First-principles data

PSG with a 1:8 P:Si atomic ratio (modeled as Si32P4O74), one HF molecule, lowest-energy solute site in one amorphous cell, centred 2.23 Å from the nearest atom of the solute-free host, minimum solute–host separation r(H–O) = 1.48 Å by r2SCAN+rVV10 (remark: not checked against measurements; the glass is a bond-switching model) -> energy of solution from the gas phase (negative if energetically favourable) -0.73 eV, zero-point energy correction to the solution energy 0.07 eV
TiN in No. 225, point defect Ag_Ti, chemical potentials bounded by the elemental phases or spontaneous vacancy formation, competing compounds not considered by RPBE on r2SCAN geometries (remark: not checked against measurements) -> heat of solution of bulk silver at the Ti-rich limit 5.43 eV, heat of solution of bulk silver at the N-rich limit 3.67 eV